Simulation summary

Compound, Symmetry, Theory, Remark, Excess enthalpy over a mechanical mixture of P21/m AsSCl and P21/m AsSeCl [meV per atom]
monoclinic As4SeS3Cl4, "Cm, no. 8", rSCAN, doubtful: it includes the strain energy of another functional's geometry, -14.98
monoclinic As4Se3SCl4, "Cm, no. 8", optB88-vdW, doubtful: it includes the strain energy of another functional's geometry, 8.936